{"compound": "monoclinic Ti2O3", "space_group": "C2/c", "method": "r2SCAN+U", "theoretical band gap [eV]": 1.0, "expt.": "Ti2O3 (corundum, R-3c): band gap 0.2 eV (approximate, semiconducting phase below 390 K)"}
{"compound": "A15 Ta3Ge", "space_group": "Pm-3n", "system": "(210) surface", "method": "r²SCAN", "specific surface energy [J/m^2]": 2.3}
{"compound": "monoclinic CaCo2O4", "space_group": "P21/m", "system": "temperature: 300", "method": "Boltzmann equation in PET-MAD, on a structure that the potential relaxed and DFT didn't", "off-diagonal fraction κOD/κL at room temperature (phonon Boltzmann transport, MLFF) [%]": 1.00, "relative contribution of four-phonon processes to the scattering of heat-carrying modes at room temperature, from the Boltzmann transport equation with a machine-learned potential [%]": 5.0, "phonon mean free path at which the normalized cumulative κL reaches 0.5 (BTE with an MLFF, T = 300 K) [nm]": 44.5, "phonon thermal conductivity along a at room temperature from the BTE with MLIP force constants [W/m-K]": 35.50, "κph,b (300 K, MLIP + BTE) [W/m-K]": 32.18, "κph ∥ c (300 K, BTE, ML potential) [W/m-K]": 15.03}
{"compound": "AgIn3", "space_group": "Pm-3m", "method": "GGA-PBEsol", "bulk elastic modulus [GPa]": 55}
{"compound": "monoclinic Gd3BiTi4O14", "space_group": "P21", "method": "r2SCAN+U", "crystal density [g cm⁻³]": 6.83, "ΔE vs. competing phases [meV atom⁻¹]": 13}
{"compound": "rhombohedral AcCdPO", "space_group": "R-3m", "method": "HSE", "theoretical band gap [eV]": 1.9}
{"compound": "cubic Tl2SiF6", "space_group": "Fm-3m", "method": "AFQMC on the volume (against r2SCAN+rVV10)", "volume correction ΔV/V from AFQMC [%]": 4.7}
{"compound": "YScO2(O2)", "space_group": "Cm", "method": "r²SCAN", "net spin moment [μB per atom]": 0.0}
{"compound": "rhombohedral HgIn2Te4(11-20) slab", "space_group": "R3", "method": "r2SCAN+rVV10", "specific surface energy [J/m^2]": 0.4}
{"compound": "orthorhombic Nd2BiO2", "space_group": "Cmce", "method": "r2SCAN+rVV10", "formation energy from the elements [eV/atom]": -2.9}
{"compound": "orthorhombic LaHfSi4C2N5", "space_group": "Cmc21", "method": "r2SCAN, harmonic", "r2SCAN wavenumber of the lowest Γ-point optical phonon (negative when imaginary) [1/cm]": 33, "max. phonon frequency at q = 0 (r2SCAN, without NAC) [1/cm]": 1001, "lowest cell-doubling phonon frequency (r2SCAN, negative if imaginary) [1/cm]": 57, "phonon ω_min (r2SCAN, negative if imaginary, else 0) [1/cm]": 0, "maximum phonon frequency (r2SCAN) [1/cm]": 1016, "r²SCAN mean phonon frequency [1/cm]": 508}
{"compound": "TiNbVB6", "space_group": "P-6m2", "method": "r²SCAN", "shear modulus μ [GPa]": 240, "Young's modulus E [GPa]": 552}